otherwise bare AlN(11-20), reaction NH3(g) + H* → NH2* + H2(g) (exchange with a surface group; the molecule's H atom bonds to the surface group's H atom, and the rest of the molecule stays on the surface) at a surface Al atom, slab model with a 1.07 nm² lateral cell | HSE06-D3(BJ)//r2SCAN+rVV10 (remark: not checked against measurements) | adsorption energy before reaction (negative if bound) -2.19 eV | reaction energy after desorption of the gaseous product, relative to the separated reactants -0.70 eV | reaction energy to the adsorbed product state, referenced to the separated reactants, before desorption -0.99 eV | desorption energy of the gaseous product 0.29 eV
amorphous InGaZnO4 of low density (5.24 g/cm³), 24 In atoms, defect-free, quenched sample 7 | r²SCAN (remark: not checked against measurements; a learned potential made the glass) | standard deviation of per-atom In 1s binding-energy shifts in the initial-state approximation 0.27 eV | lowest initial-state In 1s BE shift relative to the site average -0.60 eV | highest initial-state In 1s core-level shift (CLS) with respect to the atoms' mean binding energy 0.47 eV
a-SiO2 (4.1 OH/nm²), reaction O-H* + HfCl4 → O-HfCl3* + HCl at a full inhibitor layer of trimethoxy(propyl)silane (bound by Si(nPr)(OMe)3 + H* → SiC5H13O2* + CH4O; 2.8 per nm²), less one molecule per cell,, 1.45 nm² of surface per supercell | optB88-vdW//r2SCAN+rVV10 (remark: not checked against measurements; one patch of a glass that a learned potential made; the slab has a lower form) | ΔE, separated reactants → adsorbed products -1.29 eV
lone Sr atom on free-standing graphene with a V3 trivacancy | HSE06+rVV10 on r2SCAN+rVV10 geometries (remark: the same calculation in r2SCAN+rVV10 missed its lab check; the saddle is unconfirmed) | transition-state energy relative to the isolated atom, for passage through the sheet -1.46 eV | energy difference between the penetration transition state and an adatom on the pristine sheet, positive if the transition state is higher -0.45 eV
SiO2/Si0.75Ge0.25(001) strained to Si, O atom (bonded to 1 H at 0.97 Å and 2 Si at 1.73 to 1.89 Å; bonded to the added H; 0.9 Å into the amorphous SiO2 from the interface) at interstitial H (charge +1; 1.4 Å into the amorphous SiO2 from the interface) in a stack | HSE06 ΔSCF (remark: atoms' shifts narrowly missed their lab check; one small model of the interface; the alloy is an ordered stand-in) | O 1s CLS vs. mean BE inside defect-free a-SiO2 2.42 eV
Hf0.5Zr0.5O2 in the tetragonal P42/nmc phase with 9.38% gallium and 9.38% vanadium substitution on the cation sublattice, zero pressure, one Hf13Zr13Ga3V3O64 SQS | GGA-PBEsol (remark: the same calculation in r2SCAN+rVV10 missed its lab check; the tetragonal cell is distorted, and is tetragonal only on average) | mean static dielectric constant at fixed strain 31.1 | ε_min^S (static, smallest principal value) 19.4 | middle principal static relative permittivity at fixed strain 31.7 | largest principal static relative permittivity ε^S 42.2
single Ru atom on free-standing monolayer 1H-WSe2 with one Se of the top layer substituted by O | r2SCAN+rVV10 (remark: this method missed its lab check; a lower state that displaces an atom of the sheet isn't counted) | depth of the deepest binding site below the free-atom energy (positive if bound) 2.58 eV | energy relative to bulk Ru at its deepest site 4.09 eV | energy of the most strongly bound site measured from the adatom state on the pristine sheet -0.41 eV
gas-phase reaction Zn(C2H5)F → Zn(C2H5) + F | a collision-limit estimate on ωB97M(2)//PBE0-D3(BJ) with Lindemann falloff (remark: not checked against measurements) | upper bound on the rate constant as log10(k/s⁻¹), 300 °C, 100 Pa N2 -31.5
clean Ir(111) surface after uptake of 15.7 S atoms/nm², periodic surface cell, 0.76 nm² in area | r2SCAN+rVV10 (remark: a rebuilt layer, which a real surface needn't reach; from a provisional projection) | avg. ICOHP (Ir–Ir back bonds, intact), before modification, surface Ir binding 1 added S -1.44 eV | mean ICOHP of the intact Ir–Ir back bonds after modification, for surface Ir bonded to 1 added S -1.47 eV
potassium–tantalum neutral-atom pair in isolation, energetically most favorable electronic state identified | scalar-relativistic r2SCAN | highest occupied molecular orbital energy at a separation of 1.3 Å -3.95 eV | highest occupied molecular orbital energy at a separation of 1.4 Å -3.80 eV | highest occupied molecular orbital energy at a separation of 1.5 Å -3.44 eV | highest occupied molecular orbital energy at a separation of 1.6 Å -3.21 eV | highest occupied molecular orbital energy at a separation of 1.8 Å -3.00 eV | highest occupied molecular orbital energy at a separation of 2 Å -2.98 eV
missing O atom near the interface of amorphous Al2O3 with amorphous InGa3Zn2O8, 0.7 Å into the amorphous Al2O3 from interface 1, total charge 0, reaction: the O vacancy + H2 → 2 H on its cations | HSE (remark: one path at one site in one model; the reactants have a lower arrangement; not checked against measurements) | initial-state energy, EIS, with the lone neutral site and H2 in the gas phase as the energy zero 1.07 eV
beryllium telluride (BeTe) (space group F-43m, #216), shifted antiphase boundary (APB) on the (110) plane, sheared in-plane away from the ideal structure, repeat length 30 Å | r²SCAN (remark: not checked against measurements) | calculated BGN 0.108 eV | valence band edge shift with respect to the perfect crystal 0.069 eV | E_CBM − E_CBM(perfect crystal) -0.039 eV
ZrCl4 on GaN(0001) with the top Ga atoms 75% OH- and 25% H2O-covered, not dissociated, surface concentration 0.95E14 cm-2 | RPBE-D3//r2SCAN+rVV10 (remark: not checked against measurements; partly dissociated, with a bond stretched by over 18%; the slab has an unscreened polarization field; the surface is metastable, as it has a lower form; at best metastable, as a reacted form is lower in r2SCAN+rVV10) | electronic adsorption energy ΔE_ads, exothermic negative -1.22 eV
fluorinated bixbyite In2O3(111), with 3.4 F per nm², top In atom (originally bonded to 3 O and 3 F) carrying 3 H (the surface has 3 F fewer), 1.78 nm² cell | r2SCAN+rVV10 (remark: a state may be metastable) | In Bader charge 1.71 e | total Bader charge of the ligands -1.38 e | Δz(In), outward positive 0.12 Å | length of the shortest bond between In and a surface atom 2.14 Å | residual coordination number of the In atom to the surface 3
gas-phase reaction Ge(iPr-amd)2 + H2O → Ge(OH)(iPr-amd) + HiPr-amd, iPr-amd: N,N'-diisopropylacetamidinato | r2SCAN-D4//PBE0-D3(BJ) (remark: not checked against measurements) | ΔrH(298 K) -22.3 kJ/mol
Y2O3(111) (bixbyite, fluorinated, bridging F at 3.1 nm⁻²), surface Y atom (bonded to 5 O; 1.1 Å below the surface's top heavy atom; one of 3 alike) | PBEsol ΔSCF on r2SCAN+rVV10 geometries (remark: its lab check passed, but had no case like this; its calibration, in a metal, may not carry over; less sure for a transition metal in a compound) | Y 3d5/2 ionization potential (IP, relative to vacuum, aligned to one experimental line) 160.90 eV
gas-phase dissociative ionization e⁻ + VCl3(NHMe) → VCl2(NHMe)⁺ + Cl + 2 e⁻ | ωB97M-V//ωB97X-D3(BJ) (remark: not checked against measurements; the double hybrid and the other functionals disagree) | thermochemical onset at 0 K 11.59 eV
freestanding (001)-oriented tetragonal Hf0.5Zr0.5O2 (P42/nmc) thin film with a thickness of 6 cation layers, orientation given in the axes of a 3.6 × 3.6 × 5.2 Å cell, Hf planes alternating with Zr planes, 3 H2O per surface, in-plane cell area 26 Å² | r2SCAN on r2SCAN+rVV10 geometries (remark: the same calculation in r2SCAN+rVV10 missed its lab check; the film left that phase as it relaxed, and what it became depends on the search) | adsorption energy per H2O relative to the bare film (negative if favorable) -1.108 eV
tantalum monocarbide (TaC) (space group Fm-3m, #225), Li dissolved, Δμi ≤ 0 and vacancy E_f ≥ 0 as the only bounds on the rich limits, no limits from other compounds | r²SCAN (remark: not checked against measurements) | equilibrium activation energy for diffusion by the interstitial mechanism, relative to its most stable site (Ta-rich limit) 5.85 eV | equilibrium activation energy for diffusion by the interstitial mechanism, relative to its most stable site (C-rich limit) 6.48 eV
gas-phase ligand exchange between In(CH3)3 and SiH2I2 to form In(CH3)2I and SiH2ICH3 | ωB97X-D3(BJ) | S(products) − S(reactants) at 298 K and 1 bar -6.7 J/(mol K) | ΔZPE of reaction 5.6 kJ/mol
hydroxylated monoclinic HfO2(-111), with 2.3 terminal OH and 2.3 bridging OH per nm², band of the O-H stretch of OH bonded to Hf (one mode per cell) at the reacting site before the step O-H* + SiMe3Cl → O-SiMe3* + HCl, 1.3 nm² cell | rev-vdW-DF2 (remark: not checked against measurements) | infrared intensity I⊥ (per cell, field perpendicular to the surface plane) 12 km/mol
3C-silicon carbide, substitutional Ga impurity at the C site (Ga_C), defect charge +2, spin magnetic moment 3 μB | PBEsol (partly with r2SCAN force constants) + T-matrix (remark: not checked against measurements; the defect's scattering is probably a little low; a weak resonance can come from the cell's size; leaves out scattering by the defect's spin or reorientation; from a small supercell, whose images affect the defect strongly) | resonant frequency of phonon–defect scattering 3.9 THz
intermediate in the gas-phase ligand-exchange reaction NbF5 + Al(CH3)3 → Nb(CH3)F4 + Al(CH3)2F, spin singlet, original and newly formed bonds coexisting | r2SCAN-D4//ωB97X-D3(BJ) (remark: not checked against measurements) | relative enthalpy at 298 K (vs. separated reactants) -105.7 kJ/mol
5-layer stack of WSe2 in AbA BcB CaC BcB CbC stacking, stacking sequence read from the bottom up, capital letters denote anions | rev-vdW-DF2 with spin-orbit coupling (remark: not checked against measurements) | conduction band edge Ec at 0.56 of the Γ–K distance from the zone center, relative to the vacuum level on the upper side -4.104 eV | share of the CBM partial charge density in layer 1 from the bottom 19 % | share of the CBM partial charge density in layer 2 from the bottom 29 % | share of the CBM partial charge density in layer 3 from the bottom 24 % | share of the CBM partial charge density in layer 4 from the bottom 23 % | share of the CBM partial charge density in layer 5 from the bottom 5 %